DFT results

## Si vacancy near the interface of SiO2 on the polar faces of 4H-SiC (model 4), 6.4 Å into the 4H-SiC from interface 2, the C face, (000-1), of 4H-SiC against SiO2, at a site bonded to 4 C
HSE06 results
remark: one site in one model; this method missed its lab check
A_iso(C-13) at the site of maximum spin density, q = -1: 47.3 MHz